* HfZrSeO5 in No. 6: DD-r²SCANH computed min. direct gap 2.365 eV
* CsIrS2 in No. 160: MACE-MPA-0 (machine-learned potential) (remark: without LO-TO splitting) ω_max(Γ) 337 cm^-1
* MoGaF6 in No. 225: HSE06 maximum local spin moment 2.629 μB
* Al2Ga2S5Se in No. 5, (001)-plane biaxial strain: -1.5%: r2SCAN harmonic mean of the directional hole effective masses 0.638 m0, strain energy per atom 5.730 meV atom⁻¹, average in-plane normal stress (+ tensile, − compressive) -3.368 GPa
* nickel trialuminide (NiAl3) in No. 47: PBEsol lowest ω_opt(Γ) (< 0 if imaginary) 134.4 cm^-1
* SrCo3B in No. 74: r2SCAN E_f 0.1 eV atom⁻¹
* Sr4CdS5 in I4/m: HSE06 E_f -1.9 eV atom⁻¹
* ZrPd3 in No. 221, at the lattice parameters of YPd3: SCAN computed bandgap energy 0.0 eV
* SnSb in Pmna: r2SCAN density of states within about 0.4 eV of the Fermi energy 0.462 states/eV per atom
* TaMo2S3Se3 in No. 8: PET-OMat-S (machine-learned potential) (remark: doubtful: it includes the strain energy of another functional's geometry) E_f -0.8 eV atom⁻¹
* Ti2WPt3 in P3m1, at 12 GPa: MACE-MPA-0 (machine-learned potential) average volume per atom 15 Å³/atom
* NbMoF6 in P4/mmm: PBEsol (remark: doubtful: the cell isn't fully relaxed) average volume per atom 16 Å³/atom
* Ru3CoAl4 in I4/mmm, +1.5% biaxial strain in the (110) plane: PBEsol average volume per atom 13 Å³/atom
* zinc-blende CdSe in F-43m, +2.25% uniaxial strain along [111], other dimensions held: HSE06 ⟨d_NN⟩ 2.679 Å, shortest Se nearest-neighbour distance 2.679 Å, longest Se bond length in the first coordination shell 2.693 Å
* cubic perovskite KYbF3 in Pm-3m: PBEsol median energy of optical transitions 15.51 eV, Hill-averaged Poisson ratio 0.286, speed of sound (longitudinal, polycrystalline) 4.487 km s⁻¹, shear sound speed (polycrystalline) 2.457 km s⁻¹, Debye temperature from elastic constants 322.7 K
* Fe2Ni in No. 63: HSE06 (remark: doubtful: it includes the strain energy of another functional's geometry) E_f 0.0 eV atom⁻¹
* ScBi2Te4 in No. 166: HSE06 density of states within about 0.2 eV of the Fermi energy 0.520 states/eV per atom
* Sc2AlCo3 in R-3m, on the lattice of Sc2FeCo3: HSE06 density of states within about 0.2 eV of the Fermi energy 0.687 states/eV per atom
* Ru4AgGa5 in No. 123: r2SCAN E_f -0.3 eV atom⁻¹
* V2Nb2S5Se3 in No. 6: r²SCAN+D3(BJ) (remark: doubtful: it includes the strain energy of another functional's geometry) E_f -1.1 eV atom⁻¹
* X2-yttrium oxyorthosilicate in No. 15, (010)-plane biaxial strain: +1.5%: r2SCAN CBM effective mass 0.59 m0
* Au6Mn5 in No. 71, pressurized to 4 GPa: PBEsol longest Au bond length in the first coordination shell 2.842 Å, dilatation ΔV/V -2.836 %
* MnFe4Pt2Ni in No. 6: PBEsol (remark: doubtful: it relaxed to a cell whose proportions differ from the given one's by over 8%) computed bandgap energy 0.0 eV
* TaV3Co4Ge4 in No. 2: HSE06 (remark: doubtful: it includes the strain energy of another functional's geometry) E_f -0.2 eV atom⁻¹